DFT results

PBEsol predicts that Li₄SrSe₂I₂ in P4/mmm has a volume per atom of 27 Å³/atom.